Computed values

MACE-MPA-0 (machine-learned potential) gives the (101) surface of FeNi2 intermetallic in I41/amd (t_film = 10.3 Å) a surface energy of 2.8 J/m2.
HSE gives the (100) surface of barium copper aluminum silicide BaCuAlSi2 in I-4m2 (t_film = 6.5 Å) (remark: doubtful: it includes the strain energy of another functional's geometry) a surface energy of 0.9 J/m2.
HSE predicts that the (11-20) surface of HgZn3S3Te in P3m1 (t_film = 6.0 Å) has a surface energy of 0.2 J/m2.
GGA-PBEsol predicts that the (110) surface of ScTiCo2 in P4/mmm (6.3 Å film) has a surface energy of 1.9 J/m2.
HISS predicts that the (100) surface of calcium rhodium silicide CaRhSi in P4/nmm (t_film = 14.3 Å) (remark: doubtful: it includes the strain energy of another functional's geometry) has a surface energy of 1.2 J/m2.
HSE predicts that the (100) surface of rhodium antimonide Rh2Sb in Pnma (t_film = 11.4 Å) (remark: doubtful: it includes the strain energy of another functional's geometry) has a surface energy of 1.4 J/m2.
MACE-MPA-0 (machine-learned potential) gives the (010) surface of ScTa2Ru intermetallic in Immm (t_film = 9.0 Å) a surface energy of 2.0 J/m2.
N12 gives the (10-11) surface of lithium cerium nitride Li2CeN2 in P-3m1 (t_film = 8.0 Å) a surface energy of 0.6 J/m2.
r2SCAN+rVV10 predicts that the (100) surface of Y2MnAsO8 in I-4m2 (t_film = 10.6 Å) (remark: doubtful: it includes the strain energy of another functional's geometry) has a surface energy of 0.8 J/m2.
SCAN+rVV10 predicts that the (10-10) surface of Mg3Ir2RhIn3 intermetallic in P-62m (t_film = 13.2 Å) (remark: doubtful: it includes the strain energy of another functional's geometry) has a surface energy of 1.6 J/m2.
r²SCAN gives the (010) surface of Cs2Pb2STe2 in C2/m (t_film = 7.9 Å) a surface energy of 0.2 J/m2.
MACE-MPA-0 (machine-learned potential) predicts that the (100) surface of strontium tantalum oxide Sr2TaO4 in I4/mmm (t_film = 6.0 Å) has a surface energy of 0.7 J/m2.
r²SCAN predicts that the (11-20) surface of Cd2ZnSe3 in P3m1 (8.4 Å film) has a surface energy of 0.3 J/m2.
GGA-PBEsol gives the (010) surface of InSb3Se6 in P21/m (t_film = 8.2 Å) a surface energy of 0.3 J/m2.
optB88-vdW gives the (11-20) surface of CaZnSbH in R-3m (t_film = 10.8 Å) (remark: doubtful: it includes the strain energy of another functional's geometry) a surface energy of 0.7 J/m2.
LDA gives the (110) surface of MgScZr2 intermetallic in P4mm (t_film = 11.1 Å) (remark: doubtful: it includes the strain energy of another functional's geometry) a surface energy of 1.4 J/m2.
WC gives the (010) surface of Ga2AlAsSe3 in Cm (t_film = 9.7 Å) (remark: doubtful: it includes the strain energy of another functional's geometry) a surface energy of 0.5 J/m2.
HSE predicts that the (11-20) surface of YNi2CuGa4 intermetallic in R-3m (t_film = 4.1 Å) (remark: doubtful: it includes the strain energy of another functional's geometry) has a surface energy of 1.3 J/m2.
r²SCAN gives the (001) surface of Sr3Au2Ge2 in C2/m (21.7 Å film) a surface energy of 0.8 J/m2.
r²SCAN gives the (11-20) surface of CoPt in R3m (5.3 Å film) a surface energy of 2.0 J/m2.
HSE predicts that the (11-20) surface of TiNb3CN3 in R3m (t_film = 7.7 Å) (remark: doubtful: it includes the strain energy of another functional's geometry) has a surface energy of 2.6 J/m2.
GGA-PBEsol gives the (001) surface of scandium copper selenide Sc2CuSe in Cmcm (t_film = 11.6 Å) a surface energy of 1.3 J/m2.
GGA-PBEsol predicts that the (101) surface of AgIn8 in I4/mmm (8.2 Å film) (remark: doubtful: the cells may differ in a second way, such as a distortion that only some of them made, so their differences needn't come from the stated change) has a surface energy of 0.5 J/m2.
r²SCAN predicts that the (100) surface of BaMg2AgGa intermetallic in I4mm (t_film = 4.7 Å) has a surface energy of 0.7 J/m2.
GGA-PBEsol predicts that the (10-10) surface of titanium molybdenum silicide TiMoSi in P-62m (t_film = 11.9 Å) has a surface energy of 2.6 J/m2.
HSE predicts that the (11-20) surface of PtCu6 intermetallic in R-3 (t_film = 10.2 Å) (remark: doubtful: it includes the strain energy of another functional's geometry) has a surface energy of 1.5 J/m2.
r²SCAN gives the (10-11) surface of Rh2ZnSn4 intermetallic in R-3m (t_film = 7.4 Å) a surface energy of 0.8 J/m2.
optPBE-vdW predicts that the (010) surface of InGa2As2Sb in Cm (10.5 Å film) (remark: doubtful: it includes the strain energy of another functional's geometry) has a surface energy of 0.6 J/m2.
GGA-PBEsol gives the (10-10) surface of Y3Ni2CuAl3 intermetallic in P-62m (t_film = 6.0 Å) a surface energy of 1.6 J/m2.
r²SCAN predicts that the (101) surface of magnesium zirconium nitride MgZrN2 in I41/amd (t_film = 12.0 Å) has a surface energy of 1.6 J/m2.
GGA-PBEsol gives the (110) surface of Y4CTe2 in C2/m (t_film = 10.9 Å) a surface energy of 1.1 J/m2.
LDA gives the (001) surface of niobium molybdenum germanide Nb2MoGe6 in C222 (t_film = 6.7 Å) (remark: doubtful: it includes the strain energy of another functional's geometry) a surface energy of 2.0 J/m2.